Computed values

Na2LiAgBe4Sb4 (C2/m, no. 12) by DFT-PBEsol => enthalpy of formation -0.08 eV per atom
WC-type ZrSe by r2SCAN+SOC => average volume per atom 20.1 Å³ per atom